Calculations on BaSrZrNbO$_6$ in R$\bar{3}$ with r²SCAN yield an atomic volume of 14.6 Å³ per atom.
With r2SCAN+U, we obtain for Li$_4$Mg$_2$Mn$_2$Sc$_3$AlO$_{12}$ in C2 a magnetic moment per atom of 0.00 μB/atom.
Calculations on Sr$_2$CaSc$_2$O$_6$ in I4/mmm with r²SCAN yield an atomic volume of 14.4 Å³ per atom.
Calculations on B2 FeCo in Pm$\bar{3}$m with the RPA on formation and cohesion (on r2SCAN's orbitals) (remark: from ferromagnetic hcp Co) yield an energy of formation from the elements within the RPA of -0.12 eV atom⁻¹.
With G0W0 with spin-orbit coupling, we obtain for Sr$_4$As$_2$O in P4/nmm a computed E$_{gap}$ of 1.87 eV.
With r²SCAN, we obtain for V$_3$WRe$_4$OsAl in I4/mmm a magnetic moment per atom of 0.00 μB/atom.
With r²SCAN, we obtain for Hf$_2$RuOs in Fm$\bar{3}$m a bulk modulus B of 222 GPa.
Calculations on InGaW3O12 in P213 with GGA-PBEsol yield an atomic volume of 18.3 Å³ per atom.
Calculations on lutetium pyrogermanate (Lu$_2$Ge$_2$O$_7$) in C2/m with r2SCAN+U yield a volumetric mass density of 6.76 g/cm^3.
With r²SCAN, we obtain for TaNb2AuC2S in R3m a volumetric mass density of 10.34 g/cm^3, an energy above the convex hull of competing phases of 61 meV/atom, a cohesive energy per atom of 6.76 eV atom⁻¹ and an electronic DOS g(E$_F$) of 0.54 per eV per atom.
With r2SCAN+D4, we obtain for the (001) surface of ZrBi3 in P21/m a surface energy per unit area of 0.21 J/m^2.
With r²SCAN, we obtain for a (2$\bar{1}$$\bar{1}$1)-oriented surface of Pt$_8$Sn in P$\bar{3}$1m a surface energy per unit area of 1.47 J/m^2.